DFT results

Formula, Space group, Method, Calculated band gap [eV]
URb2S4, I4/mmm, HSE06, 1.38